Compound & Case & Functional & Remark & Result \\
\hline
missing O atom near the interface of amorphous HfO$_2$ with amorphous InGa$_3$Zn$_2$O$_8$ & 0.1 Å into the amorphous HfO2 from interface 2, total charge +2, reaction: H in the O vacancy + H on a nearby anion → the vacancy + H2 & HISS + transition-state theory with a kT/h prefactor & one path at one site in one model; an end point may not be fully relaxed; the reactants have a lower arrangement; not checked against measurements & log₁₀ of the forward reaction rate (s⁻¹) including zero-point energy at 125 °C 8.5; log₁₀ of the forward reaction rate (s⁻¹) including zero-point energy at 400 °C 10.5 \\
Ga dangling bond with two As and one O back-bond near the Al$_2$O$_3$/cation-terminated In$_{0.5}$Ga$_{0.5}$As(001) interface & 0.5 Å into the In0.5Ga0.5As from interface 2, the lower cation-terminated (001) face of In0.5Ga0.5As against Al2O3, total charge 0, reaction: Ga-H → H in one of that atom's back bonds & RPBE + transition-state theory with a kT/h prefactor & one path at one site in one model; the bonds that change differ from those named; not checked against measurements & log₁₀ of the forward reaction rate (s⁻¹) including zero-point energy at 125 °C -3.8; log₁₀ of the forward reaction rate (s⁻¹) including zero-point energy at 400 °C 3.2; log10 of the backward rate constant in s⁻¹, including ZPE correction, at 125 °C 2.3; log10 of the backward rate constant in s⁻¹, including ZPE correction, at 400 °C 6.9 \\
an O vacancy near the interface of amorphous SiO2 on amorphous InGaZnO4 (model 2) & 5.4 Å into the amorphous SiO2 from interface 1, total charge 0, reaction: Si-Si + H2 → Si-H + H-Si & RPBE + transition-state theory with a kT/h prefactor & one path at one site in one model; may include a change elsewhere in the stack; not checked against measurements & log₁₀ of the forward reaction rate (s⁻¹) including zero-point energy at 125 °C -11.8; log₁₀ of the forward reaction rate (s⁻¹) including zero-point energy at 400 °C -1.5; log10 of the backward rate constant in s⁻¹, including ZPE correction, at 125 °C -15.4; log10 of the backward rate constant in s⁻¹, including ZPE correction, at 400 °C -3.6 \\
a C dangling bond (backed by three Si) near the interface of SiO2 on the polar faces of 4H-SiC & 0.8 Å into the 4H-SiC from interface 2, the C face, (000-1), of 4H-SiC against SiO2, total charge 0, reaction: C-H → bare C + H on a nearby anion & RPBE + transition-state theory with a kT/h prefactor & one path at one site in one model; the same calculation in HSE06 missed its lab check & log₁₀ of the forward reaction rate (s⁻¹) including zero-point energy at 125 °C -17.7; log₁₀ of the forward reaction rate (s⁻¹) including zero-point energy at 400 °C -5.0 \\
O vacancy near the interface between monoclinic HfO$_2$(001) and amorphous SiO$_2$, HfO$_2$ on top & 2.5 Å into the monoclinic HfO2 from interface 1, total charge +1, reaction: H in the O vacancy → the vacancy + H on a nearby anion & HSE06 + transition-state theory with a kT/h prefactor & one path at one site in one model; not checked against measurements & log₁₀ of the forward reaction rate (s⁻¹) including zero-point energy at 125 °C -25.6; log₁₀ of the forward reaction rate (s⁻¹) including zero-point energy at 400 °C -9.6; log10 of the backward rate constant in s⁻¹, including ZPE correction, at 125 °C 3.4; log10 of the backward rate constant in s⁻¹, including ZPE correction, at 400 °C 7.5 \\
missing O atom near the interface of amorphous HfO$_2$ with amorphous InGaZnO$_4$ & 0.1 Å into the amorphous InGaZnO4 from interface 2, total charge +1, reaction: H in the O vacancy → the vacancy + H on a nearby anion & HSE06 + transition-state theory with a kT/h prefactor & one path at one site in one model; not checked against measurements & log₁₀ of the forward reaction rate (s⁻¹) including zero-point energy at 125 °C -2.7; log₁₀ of the forward reaction rate (s⁻¹) including zero-point energy at 400 °C 3.9 \\
a Ge dangling bond (backed by three Ge) near the interface of GeO2 on Ge(001) & 0.9 Å into the Ge from interface 1, total charge 0, reaction: Ge• + H2 → Ge-H + H & HISS + transition-state theory with a kT/h prefactor & one path at one site in one model; not checked against measurements & log₁₀ of the forward reaction rate (s⁻¹) including zero-point energy at 125 °C -3.0; log₁₀ of the forward reaction rate (s⁻¹) including zero-point energy at 400 °C 3.7 \\
a Si dangling bond (backed by one Ge, one O and one Si) near the interface of HfO2/SiO2 on Si0.5Ge0.5(001) strained to Si & 0.4 Å into the Si0.5Ge0.5 from interface 4, the lower (001) face of Si0.5Ge0.5 against SiO2, total charge +1, reaction: Si-H + H on an anion → bare Si + H2 & HISS + transition-state theory with a kT/h prefactor & one path at one site in one model; the reactants have a lower arrangement; the same calculation in HSE06 missed its lab check & log₁₀ of the forward reaction rate (s⁻¹) including zero-point energy at 125 °C 2.0; log₁₀ of the forward reaction rate (s⁻¹) including zero-point energy at 400 °C 6.7 \\
regular Si-O bond near the interface of SiO2 on Si(001) & 0.7 Å into the amorphous SiO2 from interface 1, total charge 0, reaction: among the atoms of Si-O + H2O, a step that breaks O-H and forms Si-O and O-H & HISS + transition-state theory with a kT/h prefactor & one path at one site in one model; a more direct path may be much lower; the reactants have a lower arrangement; not checked against measurements & log₁₀ of the forward reaction rate (s⁻¹) including zero-point energy at 125 °C -0.8; log₁₀ of the forward reaction rate (s⁻¹) including zero-point energy at 400 °C 5.1 \\
regular zinc-oxygen bond near the interface of amorphous HfO$_2$ on amorphous In$_3$GaZn$_2$O$_8$ & 0.9 Å into the amorphous HfO2 from interface 1, total charge 0, reaction: Zn-O + H2 → Zn-H + H-O & r2SCAN+rVV10 + transition-state theory with a kT/h prefactor & one path at one site in one model; the bonds that change differ from those named; not checked against measurements & log₁₀ of the forward reaction rate (s⁻¹) including zero-point energy at 125 °C 0.9; log₁₀ of the forward reaction rate (s⁻¹) including zero-point energy at 400 °C 6.1; log10 of the backward rate constant in s⁻¹, including ZPE correction, at 125 °C 4.5; log10 of the backward rate constant in s⁻¹, including ZPE correction, at 400 °C 8.1 \\
Si DB with Si_2O backbonding near the interface of HfO$_2$/SiO$_2$/Si(001) & 0.6 Å into the Si from interface 1, the upper (001) face of Si against SiO2, total charge +1, reaction: Si-H + H on an anion → bare Si + H2 & HISS + transition-state theory with a kT/h prefactor & one path at one site in one model; the same calculation in HSE06 missed its lab check & log₁₀ of the forward reaction rate (s⁻¹) including zero-point energy at 125 °C 9.9; log₁₀ of the forward reaction rate (s⁻¹) including zero-point energy at 400 °C 11.3; log10 of the backward rate constant in s⁻¹, including ZPE correction, at 125 °C 9.8; log10 of the backward rate constant in s⁻¹, including ZPE correction, at 400 °C 11.3 \\
regular Si-O bond near the interface of HfO2/SiO2 on Si0.75Ge0.25(001) strained to Si & 0.5 Å into the amorphous SiO2 from interface 1, the upper (001) face of Si0.75Ge0.25 against SiO2, total charge 0, reaction: Si-O + NH3 → Si-NH2 + H-O & HISS + transition-state theory with a kT/h prefactor & one path at one site in one model; may include a change elsewhere in the stack; not checked against measurements & log₁₀ of the forward reaction rate (s⁻¹) including zero-point energy at 125 °C -25.0; log₁₀ of the forward reaction rate (s⁻¹) including zero-point energy at 400 °C -9.3 \\
missing O atom near the interface of amorphous Al$_2$O$_3$ with amorphous InGaZn$_4$O$_7$ & 0.2 Å into the amorphous InGaZn4O7 from interface 2, total charge 0, reaction: the O vacancy + H2 → 2 H on its cations & r2SCAN+rVV10 + transition-state theory with a kT/h prefactor & one path at one site in one model; not checked against measurements & log₁₀ of the forward reaction rate (s⁻¹) including zero-point energy at 125 °C 3.2; log₁₀ of the forward reaction rate (s⁻¹) including zero-point energy at 400 °C 7.4; log10 of the backward rate constant in s⁻¹, including ZPE correction, at 125 °C 0.3; log10 of the backward rate constant in s⁻¹, including ZPE correction, at 400 °C 5.7 \\
host O atom near the interface of a-HfO$_2$ on a-In$_2$O$_3$ & 5.4 Å into the amorphous HfO2 from interface 1, total charge +1, reaction: O-H → H on another O, sought towards the channel's middle & r2SCAN + transition-state theory with a kT/h prefactor & one path at one site in one model; not checked against measurements & log₁₀ of the forward reaction rate (s⁻¹) including zero-point energy at 125 °C 9.3; log₁₀ of the forward reaction rate (s⁻¹) including zero-point energy at 400 °C 11.0; log10 of the backward rate constant in s⁻¹, including ZPE correction, at 125 °C 4.8; log10 of the backward rate constant in s⁻¹, including ZPE correction, at 400 °C 8.4 \\
a Si dangling bond (backed by two Si and one O) near the interface of Al2O3 on Si(001) & 0.6 Å into the Si from interface 1, the upper (001) face of Si against Al2O3, total charge 0, reaction: Si-H → bare Si + H in a nearby bond & RPBE + transition-state theory with a kT/h prefactor & one path at one site in one model; more than one step, with one saddle converged; the same calculation in HSE06 missed its lab check & log₁₀ of the forward reaction rate (s⁻¹) including zero-point energy at 125 °C -19.8; log₁₀ of the forward reaction rate (s⁻¹) including zero-point energy at 400 °C -6.2; log10 of the backward rate constant in s⁻¹, including ZPE correction, at 125 °C 4.3; log10 of the backward rate constant in s⁻¹, including ZPE correction, at 400 °C 8.1 \\
silicon dangling bond with one germanium and two silicon neighbors close to the interface of nitrided SiO$_2$ on Si$_{0.75}$Ge$_{0.25}$(110) coherently strained to silicon & 0.9 Å into the Si0.75Ge0.25 from interface 2, total charge 0, reaction: Si• + H2 → Si-H + H & r2SCAN+rVV10 + transition-state theory with a kT/h prefactor & one path at one site in one model; the released atom ends up bonded, not free; the same calculation in HSE06 missed its lab check & log₁₀ of the forward reaction rate (s⁻¹) including zero-point energy at 125 °C 2.0; log₁₀ of the forward reaction rate (s⁻¹) including zero-point energy at 400 °C 6.7; log10 of the backward rate constant in s⁻¹, including ZPE correction, at 125 °C 7.7; log10 of the backward rate constant in s⁻¹, including ZPE correction, at 400 °C 10.1 \\